DFT (r2SCAN) predicts that Ti5La2O13 (Pba2, #32) has a theoretical density of 5.25 g cm⁻³ and a cohesive energy of 6.81 eV per atom.
DFT (r2SCAN) gives OsZr8 (R-3, #148) (no spin) a theoretical density of 7.71 g cm⁻³, a cohesive energy of 6.07 eV per atom and a N(EF) of 1.247 per eV per atom.
r2SCAN+rVV10 gives TlAgBi2SnS5 (R3m) a theoretical density of 6.87 g cm⁻³, an E_hull (compound itself excluded from the hull) of 32 meV/atom and a cohesive energy of 3.36 eV per atom.
DFT (r2SCAN) gives CoFe5B2 (Amm2, #38) a theoretical density of 7.51 g cm⁻³, an E_hull (compound itself excluded from the hull) of 31 meV/atom, a cohesive energy of 5.26 eV per atom and a N(EF) of 0.33 per eV per atom.
DFT (r2SCAN) gives CrVB2 (Amm2, #38) a theoretical density of 6.03 g cm⁻³, an E_hull (compound itself excluded from the hull) of 1 meV/atom, a cohesive energy of 5.80 eV per atom and a N(EF) of 0.55 per eV per atom.
DFT (r2SCAN) gives LiGaN (P-3m1) a theoretical density of 4.74 g cm⁻³, an E_hull (compound itself excluded from the hull) of 65 meV/atom and a cohesive energy of 3.62 eV per atom.
r2SCAN+rVV10 gives Cd13Cs12Te22 (P2, #3) a theoretical density of 5.22 g cm⁻³, an E_hull (compound itself excluded from the hull) of 77 meV/atom, a cohesive energy of 2.55 eV per atom and a N(EF) of 0.18 per eV per atom.
r2SCAN+U predicts that KTiO2 (I-42d) has a theoretical density of 3.12 g cm⁻³ and an E_hull (compound itself excluded from the hull) of 92 meV/atom.
r2SCAN+rVV10 predicts that PdRb2As2 (Cmcm, #63) has a theoretical density of 4.73 g cm⁻³, an E_hull (compound itself excluded from the hull) of -79 meV/atom and a cohesive energy of 3.05 eV per atom.
DFT (r2SCAN) predicts that Ge2Si2OS7 (I4_1/a, #88) has a theoretical density of 2.51 g cm⁻³, an E_hull (compound itself excluded from the hull) of 50 meV/atom and a cohesive energy of 4.20 eV per atom.
r2SCAN+U+rVV10 predicts that V2O5 (Pnma, #62) has a theoretical density of 3.55 g cm⁻³ and an E_hull (compound itself excluded from the hull) of 24 meV/atom. Experimentally, V2O5 (Pmmn) has a density of 3.36 g/cm³ (293 K).
DFT (r2SCAN) predicts that KCaWReO8 (I41/a) has a theoretical density of 5.35 g cm⁻³, an E_hull (compound itself excluded from the hull) of 38 meV/atom and a cohesive energy of 5.86 eV per atom.
r2SCAN+U+rVV10 gives CuCOBF4 (R3m, #160) a theoretical density of 2.33 g cm⁻³ and an E_hull (compound itself excluded from the hull) of 90 meV/atom.
r2SCAN+rVV10 predicts that In4Al (I4/m) has a theoretical density of 6.71 g cm⁻³, an E_hull (compound itself excluded from the hull) of 109 meV/atom, a cohesive energy of 2.76 eV per atom and a N(EF) of 0.41 per eV per atom.
DFT (r2SCAN) predicts that Pd8Te (I4/mmm) has a theoretical density of 11.60 g cm⁻³, an E_hull (compound itself excluded from the hull) of 12 meV/atom, a cohesive energy of 4.02 eV per atom and a N(EF) of 0.99 per eV per atom.
DFT (r2SCAN) predicts that SnSi10N14 (P2_1/m, #11) has a theoretical density of 3.33 g cm⁻³, an E_hull (compound itself excluded from the hull) of 49 meV/atom and a cohesive energy of 5.83 eV per atom.
r2SCAN+rVV10 predicts that Sc2LuSe6 (P-3m1, #164) has a theoretical density of 5.25 g cm⁻³, an E_hull (compound itself excluded from the hull) of 196 meV/atom, a cohesive energy of 4.73 eV per atom and a N(EF) of 0.27 per eV per atom.
r2SCAN+rVV10 gives Bi4Pb7Te11Se2 (P-3m1, #164) a theoretical density of 7.92 g cm⁻³, an E_hull (compound itself excluded from the hull) of 8 meV/atom and a cohesive energy of 3.12 eV per atom.
r2SCAN+rVV10 gives WTeSe (P63mc) a theoretical density of 9.40 g cm⁻³, an E_hull (compound itself excluded from the hull) of 44 meV/atom and a cohesive energy of 4.85 eV per atom.
r2SCAN+rVV10 predicts that Zn3GaSbTe3 (Pmm2) has a theoretical density of 5.65 g cm⁻³, an E_hull (compound itself excluded from the hull) of 32 meV/atom and a cohesive energy of 2.72 eV per atom.
DFT (r2SCAN) gives CrAgP2S6 (R3, #146) a theoretical density of 3.30 g cm⁻³, an E_hull (compound itself excluded from the hull) of 30 meV/atom and a cohesive energy of 3.55 eV per atom.
DFT (r2SCAN) gives Y2Si2O7 (P2_1/m, #11) a theoretical density of 4.06 g cm⁻³, an E_hull (compound itself excluded from the hull) of 6 meV/atom and a cohesive energy of 6.91 eV per atom. Measurements on Y2Si2O7 (phase not stated) find a density of 4.06 g/cm³.
DFT (r2SCAN) gives Cr2BiGdO6 (Pmn2_1, #31) a theoretical density of 8.26 g cm⁻³, an E_hull (compound itself excluded from the hull) of 15 meV/atom and a cohesive energy of 5.52 eV per atom.
DFT (r2SCAN) predicts that La3SiO (Pnma) has a theoretical density of 6.04 g cm⁻³, a cohesive energy of 5.40 eV per atom and a N(EF) of 0.411 per eV per atom.
DFT (r2SCAN) gives Si2B3O7N (R32) a theoretical density of 2.41 g cm⁻³ and a cohesive energy of 6.56 eV per atom.
r2SCAN+rVV10 gives PtPbO2 (Pccm, #49) a theoretical density of 11.84 g cm⁻³, an E_hull (compound itself excluded from the hull) of 73 meV/atom and a cohesive energy of 4.60 eV per atom.
DFT (r2SCAN) gives Al3CuNi (P-3m1, #164) a theoretical density of 4.82 g cm⁻³, an E_hull (compound itself excluded from the hull) of -12 meV/atom, a cohesive energy of 4.32 eV per atom and a N(EF) of 0.18 per eV per atom.
r2SCAN+rVV10 gives CuBS2 (Pna2_1, #33) a theoretical density of 4.11 g cm⁻³, an E_hull (compound itself excluded from the hull) of -19 meV/atom and a cohesive energy of 4.59 eV per atom.
DFT (r2SCAN) predicts that NbTi6Gd9O28 (R-3m, #166) has a theoretical density of 6.81 g cm⁻³, an E_hull (compound itself excluded from the hull) of 33 meV/atom and a cohesive energy of 6.97 eV per atom.
DFT (r2SCAN) predicts that alpha-MoB2 has a theoretical density of 7.45 g cm⁻³, a cohesive energy of 6.26 eV per atom and a N(EF) of 0.488 per eV per atom. In experiments on MoB2 (P6/mmm), the density is 7780 kg/m³, or 7.78 g/cm³ (AlB2 type) and the cohesive energy is 6.55 eV per atom (hexagonal, atomization energy from thermochemical data at 298 K).
DFT (r2SCAN) gives SrCs2O2 (Pbcn, #60) a theoretical density of 4.79 g cm⁻³ and a cohesive energy of 3.54 eV per atom.
r2SCAN+rVV10 predicts that In2Te (P4/nmm, #129) has a theoretical density of 6.78 g cm⁻³, an E_hull (compound itself excluded from the hull) of 110 meV/atom, a cohesive energy of 2.78 eV per atom and a N(EF) of 0.24 per eV per atom. As measured, In2Te (phase not stated) has a density of 6.47 g/cm³.